crystal  space group  system  theory  remark  result
o-HfO$_2$  Pca2$_1$  yttrium–hydrogen defect pair (Y$_{\mathrm{Hf}}$–H$_{\mathrm{i}}$), charge +1, spin 1/2, about C1 symmetry, nucleus: Hf with 7 O at 2.09 to 2.25 Å, 2.1 Å from the atom with the most spin  DFT-HSE06  the electron may be partly the host's own; the isotropic part lacks core polarization  isotropic ¹⁷⁷Hf hyperfine coupling a -18.4 MHz; axial ¹⁷⁷Hf hyperfine coupling b (A∥ = a + 2b) -0.63 MHz
Ru(0001) with hcp-site O at one-quarter-monolayer coverage in a (2×2) arrangement  -  band of the rock of CH3 bonded to N (mixed with the antisymmetric deformation of CH3 bonded to N; the highest in wavenumber of 3 such; 4 modes per cell) at the reacting site after the step Hf(NMe2)4 → Hf(NMe2)3* + NMe2*, 1.0 nm² cell  r2SCAN+rVV10  the product may have lower forms  share of the named motion in the band 73 %
ZnO  -  copper–indium defect pair (CuZn–InZn), charge +1, spin 1/2, about C1 symmetry, nucleus: Cu with 4 O at 1.91 to 2.14 Å, part of the defect and with the most spin  DD-PBE0 on HSE06 geometries  transition-metal guests' couplings missed their lab check; much of the isotropic part may be the PAW potential's error; the orbital term is left out, and may be large  isotropic ⁶³Cu hyperfine coupling a -214 MHz
F loss from WOF$_4$* to give WOF$_3$* and F* on the Si-terminated (112) facet of tetragonal-phase WSi$_2$ already covered by 14.5 F adatoms per nm²  -  1.24 nm² cell  rev-vdW-DF2  the layer has a lower arrangement that the search missed; the surface itself rearranges; the layer rearranges into a higher form than its reference, and a lower one may exist; may include a further rebuilding of the surface  W-F distance in the transition state (breaking bond) 2.04 Å; magnitude of the transition state's imaginary frequency (rigid slab) 38 cm-1; net Bader charge on the adsorbate in the transition state -0.24 e; zero-point correction to the forward barrier -0.02 eV
gas-phase ligand exchange Mo((CH3)3CN)2(N(CH3)2)2 + SiH(CH3)3 → MoH((CH3)3CN)2(N(CH3)2) + Si(CH3)3(N(CH3)2)  -  -  transition-state theory with Eckart tunneling on PBE0-D3(BJ)//ωB97X-D3(BJ)  not checked against measurements  log10 of the rate constant in cm³ molecule⁻¹ s⁻¹ (100 °C, high-pressure limit) -26.5; log10 of the rate constant in cm³ molecule⁻¹ s⁻¹ (200 °C, high-pressure limit) -24.6; log10 of the rate constant in cm³ molecule⁻¹ s⁻¹ (300 °C, high-pressure limit) -23.3; log10 of the rate constant in cm³ molecule⁻¹ s⁻¹ (400 °C, high-pressure limit) -22.4
O vacancy defect near the interface of an amorphous SiO$_2$ film with a β-Ga$_2$O$_3$($\bar{2}$01) substrate  -  1.2 Å into the β-Ga2O3 from interface 2, total charge +1, reaction: H in the O vacancy → the vacancy + H on a nearby anion  r2SCAN + transition-state theory with a kT/h prefactor  one path at one site in one model; may include a change elsewhere in the stack; not checked against measurements  log10 of the zero-point-corrected forward rate per second (at 125 °C) -13.2; log10 of the zero-point-corrected forward rate per second (at 400 °C) -2.3; log10 of the zero-point-corrected reverse rate per second (at 125 °C) 8.0; log10 of the zero-point-corrected reverse rate per second (at 400 °C) 10.2
a-GaZnO (Ga:Zn = 1:2)  -  Zn atom (bonded to 5 O; 3.47 Å from the defect) at an O vacancy holding one H (charge -1; as H on metal; the missing O was bonded to 1 Ga and 2 Zn; nearest metals Zn at 1.3 Å, Zn at 2.0 Å, Ga at 2.7 Å, Ga at 3.2 Å and Ga at 3.4 Å)  HSE06 on r2SCAN geometries  such values missed their lab check; a learned potential made the glass; metals trap two of the electrons, and in HSE06 such forms are almost never as stable as charge +1  quadrupole coupling C_Q of ⁶⁷Zn -24.9 MHz
AlN(0001), with NH2 on three in four of the top Al atoms and NH3 on the rest, after adsorbing 2.0 HCl per nm²  -  1.00 nm² cell  r2SCAN+rVV10  a rebuilt layer, which a real surface needn't reach; from a provisional projection; the polar slab has an unscreened field  mean H-N ICOHP (added H bonded to 1 N) -9.11 eV; mean H-N bond order ICOBI (added H bonded to 1 N) 0.82
Ni  Fm$\bar{3}$m  in tension along [211], other stresses relaxed  DFT-r2SCAN  past the first instability in PBEsol  true tensile stress (at 25% tensile strain) 26.5 GPa
gaseous AlMe2(nBu)  -  name: butyldimethylaluminium  binary-encounter-Bethe (BEB) theory on G0W0 levels//ωB97X-D3(BJ)  this method missed its lab check  peak total electron-impact ionization cross section 22.0 Å²
a single W adatom on Ta(110) with Zn in a quarter of its top layer  -  -  transition-state theory on PBEsol with r2SCAN+rVV10's prefactor  not checked against measurements; the added element's arrangement is assumed  rate per path of hopping in the easiest direction (25 °C) 4.7e-11 s⁻¹; rate per path of hopping in the easiest direction (100 °C) 1.9e-06 s⁻¹; rate per path of hopping in the easiest direction (250 °C) 0.32 s⁻¹; rate per path of hopping in the easiest direction (400 °C) 260 s⁻¹
Ta(CH$_3$)$_3$Cl* → Ta(CH$_3$)$_2$Cl* + CH$_3$* step on Al-terminated Al$_3$Ta(110) already holding 2.9 C$_2$H$_5$* per nm²  -  1.4 nm² cell  RPBE//rev-vdW-DF2  this method puts whole depositions too far uphill  reaction energy (each species adsorbed separately) -0.18 eV
Sb_Ru substitutional defect in amorphous Ru$_{72}$B$_{28}$  -  mean over sites  DFT-r2SCAN  not checked against measurements; a learned potential made the glass  substitution energy (against bulk Sb and bulk Ru) 0.72 eV
aqueous cleavage of the In-O bond of In(OH)2(H2O)-OGa(OH)2(H2O) (a cluster model of an oxide of In, Ga, Zn or Sn, such as IGZO or ITO) by oxalic acid  -  3 further explicit waters, etchant at 1 mol/L, a path on which the metal first binds the new group  PBE0-D3(BJ)/SMD//B3LYP-D4  this method missed its lab check; the metal has fewer neighbors than in many solids, so may react far more easily than its film; the metal may hold too few waters; ωB97M-V's barriers on metals are below measured ones; forms with a further bridge, which can be much lower, were left out  Gibbs energy barrier at 25 °C (largest rise from the reactants or any minimum reached first) 45.4 kJ/mol; log10 of the Eyring rate per bond in s⁻¹ (25 °C, 1 mol/L of etchant) 4.8
single Sb adatom at an A step (with a square microfacet) of Hf(0001)  -  -  transition-state theory on RPBE with PBEsol's prefactor  the same calculation in r2SCAN+rVV10 missed its lab check on barriers; the slab's magnetism may be an artefact  rate per path of descending the step by a hop (25 °C) 0.42 s⁻¹; rate per path of descending the step by a hop (100 °C) 140 s⁻¹; rate per path of descending the step by a hop (250 °C) 100000 s⁻¹; rate per path of descending the step by a hop (400 °C) 4e+06 s⁻¹
bare Co(0001) surface  -  C atom (bonded to 2 C and S, and to Co of the surface) of intact adsorbed PhSH, coverage 1.19 per nm²  PBEsol ΔSCF on r2SCAN+rVV10 geometries  its lab check passed, but had no case like this; at best metastable, as a reacted form is lower  core-level C 1s binding energy (from the Fermi level, calibrated to one measured line) 284.96 eV